Simulation summary

| Crystal | Space group | Method | Result |
|---|---|---|---|
| CoMnCr₂Se₆ | #146 | r2SCAN meta-GGA | Co magnetic moment 0.75 Bohr magnetons; Mn magnetic moment 3.80 Bohr magnetons |
| NiMn₃Cr₈S₁₆ | #160 | r2SCAN meta-GGA | Ni magnetic moment -1.35 Bohr magnetons |
| SrCeEuNbO₆ | #2 | r2SCAN+U | Eu magnetic moment 6.63 Bohr magnetons |
| LaYSi | #139 | r2SCAN meta-GGA | La magnetic moment 0.25 Bohr magnetons; Y magnetic moment 0.15 Bohr magnetons; Si magnetic moment -0.05 Bohr magnetons |